First-principles data

Compound & Space group & Functional & Elastic constant C11 [GPa] & Elastic constant C12 [GPa] & Elastic constant C13 [GPa] & Elastic constant C33 [GPa] & Elastic constant C44 [GPa] \\
\hline
HfZr$_2$NbO$_8$ & I-4 & MACE-MPA-0 (machine-learned potential) & 387.4 & 132.9 & 98.04 & 322.5 & 11.98 \\